Simulation summary

Calculations on loss of one Cl atom from adsorbed SiBrCl to the surface, forming SiBr* and Cl*, on Si-terminated NbSi₂(10-12) with optB88-vdW//rev-vdW-DF2 (remark: not checked against measurements) yield an energy change of the surface reaction, each species adsorbed on its own of -0.84 eV.
Calculations on the reaction GeCl2(g) → GeCl2* (addition to dangling bonds; the Ge atom bridges the two sites) at two bonded surface atoms (bare Si and bare Si) on otherwise hydrogen-terminated Si(110) surface (in-plane supercell area 1.25 nm²) with HSE06-D3(BJ)//r²SCAN+rVV10 with a CCSD(T) cluster correction (remark: not checked against measurements) yield a reaction energy relative to the separated reactants of -1.41 eV.